DFT results

## (111) surface of silicon with one F atop every top-layer Si atom, etch step (*Si)3SiF + CF2(g) → (*Si)2SiF-CF2-*Si (CF2 inserting into the Si-Si back bond), 1.15 nm² cell
HSE06-D3(BJ)//r2SCAN+rVV10 results
remark: not checked against measurements
adsorption energy E_ads prior to reaction, with negative values for exothermic adsorption: -0.11 eV
E(product) − E(separated reactants): -0.96 eV

## α-quartz SiO2(0001) with 9.7 geminal silanols per nm², etch step (*O)SiF3 + HCl(g) → *OH + SiClF3(g) (HCl breaking the last Si-O back bond; once the site has reacted with 1 HF), 1.44 nm² cell
rev-vdW-DF2//r2SCAN+rVV10 results
remark: not checked against measurements
adsorption energy E_ads prior to reaction, with negative values for exothermic adsorption: -0.26 eV
reaction energy from the separated reactants to the separated products: 0.14 eV
energy of reaction from the isolated reactants to the adsorbed products, without desorption: -0.21 eV
E_des of the gaseous product: 0.34 eV

## Si(001)-(2×1):H, reaction SnCl2(g) + H* → SnHCl2* (insertion in a surface bond) at a surface Ge atom next to Si, 2.36 nm² cell
HSE06-D3(BJ)//r2SCAN+rVV10 with a ωB97M-V cluster correction results
remark: not checked against measurements
binding energy of the reactant to the surface (negative if bound): -0.71 eV
energy of reaction from isolated reactants to product: -0.76 eV